RPBE//rev-vdW-DF2 gives Ir(100): cyclo[CCCH2CH2CCHCH2CH2]* → cyclo[CCCH2CH2CCCH2CH2]* + H* (remark: not checked against measurements) a ΔE of reaction with adsorbates at infinite separation of -0.44 eV.

r²SCAN+rVV10//rev-vdW-DF2 gives Rh(cod)* ⟶ Rh* + cod* over rhodium(100) (cod: 1,5-cyclooctadiene) (remark: this method puts whole depositions too far uphill) a ΔE of reaction with adsorbates at infinite separation of 0.27 eV.